Calculated properties

Within HSE06, BaSrAlNbO6 (F-43m, cubic) is found to have a calculated E_gap of 4.49 eV.
Within r²SCAN+rVV10, Zr2MoO7 (P21/c, monoclinic) is found to have a calculated E_gap of 2.93 eV.
Within HSE06, MgB2C6 (P21/c) is found to have a calculated E_gap of 0.91 eV.
Ti11SnN11 (P4/mmm, tetragonal) was studied in r2SCAN, where its calculated E_gap equals 0.00 eV.